Simulation summary

1. monoclinic YBa₂Cl₇ (P2₁/c): HSE06 theoretical minimum direct band gap 6.21 eV
2. monoclinic InNa₂K₃O₄ (P2₁/c): r²SCAN heat of formation -1.51 eV/atom
3. triclinic PbHB₂O₄F (P1): r2SCAN+rVV10 heat of formation -2.23 eV/atom
4. Zn2PoO3Cl2 (Pnma): r²SCAN optical permittivity ε_opt 3.99
5. orthorhombic IrCa₄Li₃N₄ (Cmmm): GGA-PBEsol magnetic moment per atom 0.00 μB/atom
6. cubic TlMgLi₂ (F-43m): isotropic Eliashberg theory in r2SCAN superconducting Tc within the isotropic approximation to Eliashberg theory 0.1 K
7. rhombohedral zinc phosphorus triselenide (R-3): HSE06 theoretical minimum direct band gap 2.49 eV
8. cation-ordered rock-salt lithium orthoniobate: HSE06 magnetic moment per atom 0.00 μB/atom
9. orthorhombic AgTlSe (Pnma): HSE06+D3 magnetic moment per atom 0.00 μB/atom
10. rhombohedral IrRbTe₂ (R-3m): HSE06 theoretical bandgap 1.58 eV
11. Na2Sr(CO3)2 (R3): r²SCAN average volume per atom 12.7 Å3/atom
12. hexagonal potassium oxide (P-62m): r²SCAN heat of formation -1.12 eV/atom [expt.: K2O (anti-fluorite, Fm-3m): formation enthalpy -86.4 kcal/mol, or -1.25 eV/atom (298 K)]
13. cubic InCoNa₂H₆ (Fm-3m): r²SCAN electron band mass 0.24 m₀
14. Tl2SeS2 (Imm2): r²SCAN magnetic moment per atom 0.00 μB/atom
15. tetragonal InPd₅Sb (P4/mmm): GGA-PBEsol electron-phonon resistivity at 300 K 13.3 uOhm cm
16. cubic PdTi₆I (Pm-3): GGA-PBE average volume per atom 17.0 Å3/atom